First-principles data

Within PBEsol on HSE06 geometries, a pair made of nitrogen replacing oxygen and phosphorus replacing silicon (N_O–P_Si) in quartz (silicon(IV) oxide) (P3_221, no. 154) (charge +1, spin 1/2, about C1 symmetry, nucleus: N with 1 P at 1.62 Å and 1 Si at 1.75 Å, part of the defect and with the most spin) (remark: the sign means little, as η is near 1) is found to have a ¹⁴N quadrupole coupling constant e²qQ/h of 4.40 MHz.

Within transition-state theory on RPBE with PBEsol's prefactor, a single Ru adatom at a type-A step edge (square microfacet) of Ru(0001) with every third edge atom replaced by Sb (remark: the same calculation in r2SCAN+rVV10 missed its lab check on barriers; the adatom is metastable, as it's lower once it enters or rearranges the surface; functionals disagree on its spin; the added element's arrangement is assumed) is found to have a single-path rate of terrace migration by hopping at 25 °C of 7.6 s⁻¹, a single-path rate of terrace migration by hopping at 100 °C of 1700 s⁻¹, a single-path rate of terrace migration by hopping at 250 °C of 760000 s⁻¹ and a single-path rate of terrace migration by hopping at 400 °C of 2.3e+07 s⁻¹.

Nitrogen replacing oxygen (N_O) in β-gallium sesquioxide (C2/m, no. 12) (O site with 4 Ga ligands, mean bond length 2.01 Å, net spin moment 1 μB when the charge is 0 and 0 μB when it is -1, metastable geometry at charge 0) was studied in DD-r²SCAN, where its acceptor ionization energy (1−/0) equals 2.54 eV and its Ec − ε(1−/0) equals 3.00 eV. In the lab, Ga2O3 (β, C2/m) shows a defect level above the valence band of 0.165 eV (film, for N, acceptor).

atomic H on the Si-terminated tetragonal MoSi2(112) surface (1.2 hydrogen atoms per square nanometre, energetically most favourable site) was studied in r²SCAN+rVV10 on rescaled rev-vdW-DF2 geometries (remark: the same calculation in rev-vdW-DF2 missed its lab check on pure metals), where its energy change per hydrogen atom adsorbed from H2 gas (negative if energy is released) equals -0.64 eV.

An aluminum–oxygen divacancy (V_Al–V_O) in θ-aluminum(III) oxide (C2/m, no. 12) (charge 0, spin 1/2, on the Al site with 4 O at a mean 1.77 Å and the O site with 3 Al at a mean 1.83 Å, about Cs symmetry, nucleus: O with 4 Al at 1.81 to 2.03 Å, 2.61 Å from the atom with the most spin, mean of 2 alike) was studied in HSE, where its isotropic hyperfine parameter a for ¹⁷O equals -7.38 MHz, its uniaxial hyperfine constant b of the oxygen-17 nucleus (A∥ = a + 2b) equals -5.52 MHz, its oxygen-17 quadrupole coupling constant (QCC) equals -0.99 MHz, its asymmetry parameter η equals 0.61, its Voronoi spin population of the atom equals 0.029 electrons and its s-projected spin magnetization within the atom's PAW sphere equals 0.001 electrons.

Within GGA-PBEsol, Ca-Ta co-doped m-ZrO2 (P21/c), 3.12 cat% Ca and 6.25 cat% Ta (fully relaxed Zr29Ta2CaO64 supercell, one special quasi-random structure) (remark: not checked against measurements) is found to have a shortest axis of the pseudocubic unit cell of 5.124 Å, an intermediate pseudocubic lattice constant of 5.208 Å and a longest pseudocubic lattice constant of 5.291 Å.

aniline adsorbed on Si(111), with one Cl on each top Si atom (molecularly adsorbed at 0.87 per nm²) was studied in r²SCAN+rVV10, where its shortest nonbonded C···Cl distance between adsorbate C and surface Cl equals 3.32 Å.

A Zn atom (bonded to 4 O; 3.75 Å from the defect) at interstitial H (charge -1; as a hydroxyl; nearest metals Zn at 2.5 Å, Zn at 2.6 Å, Ga at 2.9 Å, In at 3.4 Å and Ga at 3.5 Å) in amorphous In-Ga-Zn oxide (In:Ga:Zn = 1:1:2) was studied in HSE06 on r²SCAN geometries (remark: such values missed their lab check; a learned potential made the glass; metals trap two of the electrons, and in HSE06 such forms are almost never as stable as charge +1), where its ⁶⁷Zn quadrupolar coupling constant C_Q equals 15.2 MHz.

Within ωB97M-V//ωB97X-D3(BJ), the loss of NH3 from ZrCl4(NH3) to give ZrCl4 in the gas phase (remark: not checked against measurements) is found to have a bond dissociation energy D_0 of 0.95 eV.

Within r²SCAN ΔSCF on r²SCAN+rVV10 geometries, an O atom (bonded to C and Si) of intact adsorbed Si(OEt)4 on bare Mo(110) slab (coverage 0.89 × 10¹⁴ cm⁻²) (remark: not checked against measurements; partly dissociated, with a bond stretched by over 18%) is found to have an initial-state part of the O 1s shift (relative to O bonded to C and Si in gaseous Si(OEt)4, after adding the adsorbate-free surface's work function) of 1.22 eV.

Within PBEsol on r²SCAN geometries, silicon replacing titanium (Si_Ti) in titanium(IV) carbide (TiC) (Fm-3m, no. 225) (rich conditions defined by equilibrium with the elemental solids or by vacancy formation energies falling to zero, other intermetallic or compound phases disregarded) (remark: not checked against measurements) is found to have a Si impurity formation energy in the Ti-rich limit, referenced to bulk Si of 2.93 eV and a Si impurity formation energy in the C-rich limit, referenced to bulk Si of 2.26 eV.

Cu solute in zirconium boride (ZrB2) (P6/mmm, no. 191) (rich conditions defined by equilibrium with the elemental solids or by vacancy formation energies falling to zero, other intermetallic or compound phases disregarded) was studied in PBEsol on r²SCAN geometries (remark: the same calculation in r2SCAN missed its lab check; may not be converged with the cell's size; this route is in doubt), where its activation energy for Zr-vacancy-mediated diffusion at equilibrium under Zr-rich conditions, referenced to the most stable site equals 14.30 eV and its activation energy for Zr-vacancy-mediated diffusion at equilibrium under B-rich conditions, referenced to the most stable site equals 6.87 eV.

An In atom (bonded to 6 O at 2.10 to 2.50 Å) in In-Ga-O in the amorphous phase (In:Ga at. ratio 3:1) (undefected host, quenched structure no. 3) was studied in HSE06 on r²SCAN geometries (remark: such values missed their lab check, which had only other elements; a learned potential made the glass), where its ¹¹⁵In nuclear quadrupole coupling constant (C_Q) equals -194 MHz.

the electron-attachment-induced cleavage of vapor-phase TeF2 into neutral TeF and the atomic fluorine anion was studied in ωB97M-V//ωB97X-D3(BJ) (remark: not checked against measurements), where its 0 K thermochemical limit for the reaction equals 0.28 eV.

Within ωB97M-V//ωB97X-D3(BJ), the gas-phase formation of Rh(HCOO)(PF3)2 and HCl from RhCl(PF3)2 and HCOOH by protonolysis is found to have an Eckart tunneling correction factor for the highest transition state at 100 °C of 1, an Eckart tunneling correction factor for the highest transition state at 200 °C of 1, an Eckart tunneling correction factor for the highest transition state at 300 °C of 1 and an Eckart tunneling correction factor for the highest transition state at 400 °C of 1.

Within r²SCAN+rVV10, rutile TiO2 with 1 Ti replaced by Zn and 2 by Sb in a supercell of 8 formula units (lowest-energy configuration found, zero stress, space group Imm2) (remark: not checked against measurements) is found to have an effective coordination number of Sb of 6, a maximum atomic displacement of Sb relative to its ideal position of 0.01 Å, an avg. bond distance for Zn of 2.062 Å, a shortest bond distance involving zinc of 2.042 Å, an effective coordination number of Zn of 6 and a maximum atomic displacement of Zn relative to its ideal position of 0.01 Å.

Boron at an interstitial site (B_i) in diamond-cubic germanium (Fd-3m, no. 227) was studied in r²SCAN with HSE06 band edges (remark: an unsure finite-size correction; a lower state may be missing; spin-orbit coupling matters here, and is left out; a charge may not be stable; this method missed its lab check), where its acceptor ionization energy (1−/0) equals 0.49 eV and its Ec − ε(1−/0) equals 0.27 eV.

Within scalar-relativistic r²SCAN, a single gas-phase pair of neutral Na and Hf atoms (lowest state found, positive when the dipole vector (− to +) points toward Hf) is found to have a dipole moment at a separation of 1.2 Å of -0.21 D, a dipole moment at a separation of 1.3 Å of -0.67 D, a dipole moment at a separation of 1.4 Å of -1.11 D, a dipole moment at a separation of 1.5 Å of -1.28 D, a dipole moment at a separation of 1.6 Å of -1.52 D and a dipole moment at a separation of 1.8 Å of -2.11 D.

Within transition-state theory with Eckart tunneling on PW6B95-D3(BJ)//ωB97X-D3(BJ), the gas-phase reaction Hf(CH3O)3Cp + SiH(NH2)3 → HfH(CH3O)3 + Si(NH2)3(cyclo[CHCHCHCHCH]) (second reactant: a molecular model of a hydride on nitride; surface modeled: silicon nitride) (remark: not checked against measurements; another of the model's groups binds in the highest saddle, which may lie too low) is found to have a log10 of the high-pressure-limit rate constant (cm³ molecule⁻¹ s⁻¹) at 100 °C of -30.6, a log10 of the high-pressure-limit rate constant (cm³ molecule⁻¹ s⁻¹) at 200 °C of -27.6, a log10 of the high-pressure-limit rate constant (cm³ molecule⁻¹ s⁻¹) at 300 °C of -25.7 and a log10 of the high-pressure-limit rate constant (cm³ molecule⁻¹ s⁻¹) at 400 °C of -24.3.

Within ωB97X-D3(BJ), the reactant complex of the gas-phase abstraction Ir(EtCp)(cod) + H → Ir(cyclo[CH2CH2CHCHCH2CHCHCH])(EtCp) + H2 (doublet; cod: 1,5-cyclooctadiene) is found to have a ΔS with respect to the free reactants at 298 K and 1 bar of -62.2 J/(mol K), a Hirshfeld group charge Q of the atoms originating from the first reactant of -0.01 e and a spin density summed over the first reactant's atoms of 0.02.

V_O near the a-SiO2/a-InGaZnO4 interface, model 2 (3.2 Å deep in the a-InGaZnO4 layer measured from interface 1, bonded to 2 Ga and 1 Zn) was studied in r²SCAN (remark: one site in one model; one charge is only metastable; the glass itself may hold the carrier; a nearby site is lower; a lower state of another sort isn't counted; not converged with the cell's size; a lower structure may be missing; the same calculation in HSE06 missed its lab check), where its Et − Ev (+2/+1), a-InGaZnO4 equals 1.61 eV.

A surface Si atom (bonded to 2 Si and 4 Ti, and to Si of the adsorbate; 0.1 Å above the adsorbate-free surface's top heavy atom; one of 2 alike) beside reacted SiH2I2 (split into SiH2 (on Si and Ti) and 2 × I (on Ti)) on clean C54-TiSi2(001) slab (coverage 0.64 × 10¹⁴ cm⁻²) was studied in r²SCAN+rVV10 (remark: the thin slab distorts; the surface is metastable, as it has a lower form; other products may be lower), where its Si-Si bond length (min) equals 2.59 Å, its longest Si–Si bond equals 2.62 Å, its shortest Si-Ti bond distance equals 2.62 Å, its d_max(Si–Ti) equals 2.87 Å and its silicon–silicon bond length to the adsorbed species equals 2.31 Å.

the first transition state in the aqueous cleavage of the Si-N bond of Si(OH)3-NHCH3 (a cluster model of SiCN) by acid hydrolysis with H3O⁺ (3 further explicit waters, etchant at 1 mol/L, associative path; at this point: Si-O forms) was studied in B3LYP-D4/C-PCM, where its Si–N distance to the leaving group equals 1.877 Å, its absolute value of the imaginary frequency equals 146 cm⁻¹, its incipient Si–O bond length equals 2.305 Å and its forming bond–leaving group bond angle equals 175 deg.

Al-doped t-Hf0.5Zr0.5O2 (P42/nmc) with 6.25% cation substitution, 1.56% charge-compensating and 1.56% uncompensated O vacancies per O site (fully relaxed Hf15Zr15Al2O62 supercell, one special quasi-random structure) was studied in r²SCAN (remark: the same calculation in r2SCAN+rVV10 missed its lab check; the tetragonal cell is distorted, and is tetragonal only on average; the cell is held, and may deform if free; linear only in small fields; functionals disagree widely), where its mean static dielectric constant at fixed strain equals 46.8, its smallest principal static relative permittivity, strain-clamped equals 19.6, its middle principal static relative permittivity at fixed strain equals 47.4 and its highest principal static relative permittivity at constant strain equals 73.4.

Cu_4 cluster on the clean MgO(100) surface (lowest-energy isomer identified, without surface reaction) was studied in HSE06+D3(BJ)//r²SCAN+rVV10 (remark: the same calculation in r2SCAN+rVV10 missed its lab check), where its Eb/n relative to isolated adatoms (positive = attractive) equals 0.95 eV, its binding energy per atom relative to free atoms (positive = bound) equals 2.05 eV and its E_2 + E_2 − EN (adsorbed clusters, N the total number of atoms) equals 1.04 eV.

wurtzite-type Al0.75Sc0.25N doped with zinc on 8.33% of the cation sites and oxygen on 8.33% of the anion sites (σ = 0, Al32Sc12Zn4N44O4 SQS (one configuration), lowest path found for P reversal of 48 f.u., no constraint on the path) was studied in HSE06 on r²SCAN+rVV10 geometries (remark: not checked against measurements), where its polarization switching barrier equals 77.4 meV per formula unit.

Within LAK on r²SCAN geometries, an O atom (bonded to 1 In and 2 Ga; 3.28 Å from the defect) at an O vacancy (charge +2; the missing O was bonded to 2 Ga and 1 Zn; nearest metals Zn at 1.6 Å, Ga at 2.4 Å, Ga at 2.7 Å, Zn at 3.5 Å and Ga at 3.5 Å) in amorphous In-Ga-Zn-O (In:Ga:Zn = 2:3:1) (remark: such values missed their lab check; a learned potential made the glass) is found to have a nuclear quadrupole coupling constant C_Q of ¹⁷O of 4.21 MHz.

Within HSE06 on r²SCAN geometries, an O atom (bonded to 2 Ga and 1 Zn; 2.78 Å from the defect) at an O vacancy (charge +2; the missing O was bonded to 1 Ga and 2 Zn; nearest metals Zn at 2.0 Å, Zn at 2.0 Å, Ga at 2.6 Å, Ga at 2.9 Å and In at 3.7 Å) in InGaZnO4 with an amorphous structure (remark: such values missed their lab check; a learned potential made the glass; includes a lasting rearrangement of the glass) is found to have a nuclear quadrupole coupling constant C_Q of ¹⁷O of 4.75 MHz.

Phosphorus replacing zinc (P_Zn) in wurtzite zinc monoxide (P6_3mc, no. 186) (charge +3, C3v symmetry, local vibrational mode: the 2nd highest of 3 found about its light atoms, mainly a stretch of O-P) was studied in r²SCAN (remark: its lab check passed, but had no case like this; further local modes may be missing), where its harmonic frequency ω equals 922 cm⁻¹ and its harmonic vibrational frequency with ¹⁸O substituted for ¹⁶O at an O site 1.57 Å from the defect P atom equals 907 cm⁻¹.

the reaction Rh(C2H4)(Cp)* → Rh(Cp)* + C2H4* on Rh(211) was studied in RPBE//rev-vdW-DF2, where its forward activation barrier from the adsorbed reactant equals 0.34 eV.

Within scalar-relativistic r²SCAN, an isolated pair of neutral Ca and Bi atoms (lowest electronic state found, relative to the separate atoms) (remark: not checked against measurements; lacks spin-orbit coupling, which matters here) is found to have a pair potential V(r) at r = 1.8 Å of 10.11 eV, a pair potential V(r) at r = 2 Å of 4.330 eV, a pair potential V(r) at r = 2.2 Å of 1.457 eV, a pair potential V(r) at r = 2.4 Å of -0.029 eV and a pair potential V(r) at r = 2.6 Å of -0.874 eV.

Within GGA-PBEsol, a (001) superlattice of rutile TiO2 and SiO2 (2 and 1 cation planes in turn, stress-free, space group P21/c, the ideal rutile cell's axes a ≤ b) (remark: not checked against measurements) is found to have an a-axis length of 4.455 Å, a b lattice parameter of 4.459 Å, a unit-cell edge length c of 2.868 Å, a cell volume divided by the number of formula units of 28.49 Å³ and a largest cell-angle deviation Δθ_max from 90° of 0.2 deg.